Simulation summary

Q: What does r2SCAN give for amorphous Al43Ti36Hf21 oxide (remark: a learned potential made the glass)?
A: The εs is 17.1.

Task: estimate the r²SCAN+rVV10 result for a-Ge–Si–Se (29 at.% Ge, 18 at.% Si and 53 at.% Se) (remark: a learned potential made the glass).
Answer: ρ 4.061 g/cm3, Young's modulus 23.8 GPa, average coordination number 2.91, average bond distance 2.410 Å and ΔEf -0.211 eV per atom

Q: What does r²SCAN with HSE06's shift give for amorphous Hf75Al13Ta12 oxide (remark: a learned potential made the glass)?
A: The theoretical Tauc optical gap is 5.13 eV and the RI at 633 nm is 2.072.

Task: estimate the r²SCAN with HSE06's shift result for a-Si–Te–Se (34 at.% Si, 53 at.% Te and 13 at.% Se) (remark: a learned potential made the glass).
Answer: RI at 1550 nm 2.721

Q: What does r²SCAN with HSE06's shift give for amorphous In82Zn13Ge5 oxide (remark: a learned potential made the glass)?
A: The RI at 633 nm is 2.143.

Q: What does r²SCAN+rVV10 give for a-Ge–As–Se (37 at.% Ge, 12 at.% As and 51 at.% Se) (remark: a learned potential made the glass)?
A: The ρ is 4.586 g/cm3, the Young's modulus is 25.0 GPa, the average coordination number is 2.84, the average bond distance is 2.431 Å and the ΔEf is -0.129 eV per atom.

Q: What does r2SCAN give for a-AlYHfOx (Al:Y:Hf = 43:33:24) (remark: a learned potential made the glass)?
A: The εs is 14.3.

Task: estimate the HSE06 result for a-SiYOx (Si:Y = 65:35) (remark: a learned potential made the glass).
Answer: theoretical gap with tail states 5.79 eV

Task: estimate the r²SCAN with HSE06's shift result for a-HfNbOx (Hf:Nb = 67:33) (remark: a learned potential made the glass).
Answer: theoretical Tauc optical gap 4.34 eV and RI at 633 nm 2.135

Q: What does r2SCAN give for a-SiBPOx (Si:B:P = 50:25:25) (remark: a learned potential made the glass)?
A: The εs is 3.99.

Task: estimate the r2SCAN result for a-TaZrOx (Ta:Zr = 71:29) (remark: a learned potential made the glass).
Answer: εs 19.8

Q: What does r²SCAN with HSE06's shift give for amorphous La48Hf35Ti17 oxide (remark: a learned potential made the glass)?
A: The theoretical Tauc optical gap is 4.83 eV and the RI at 633 nm is 2.080.